crystal; space group; system; method; surface energy per unit area [J m⁻²]
SrMgH4; Cmc21; (010) surface, 6.6-Å-thick slab; DFT-PBEsol; 0.35